According to r2SCAN, the (10-13) facet of MoP2Ru (space group P63/mmc) has a workfunction of 4.85 eV.
According to r2SCAN, zinc-blende beryllium monosulfide (space group F-43m) has a r2SCAN-calculated ε_inf of 4.94.
At the r2SCAN, for the best-conducting or the mean polarisation level, C4CaLa (space group P4/mmm) shows a ħω at interband Im ε = 1 (best-conducting or mean polarization) of 1.03 eV and an energy ħω_pl of the lowest plasma resonance (highest-conductivity or mean polarisation) of 2.17 eV.
According to r2SCAN+rVV10, the (331) facet of CaHgSi (space group F-43m) has a surface energy per unit area of 0.76 J/m2.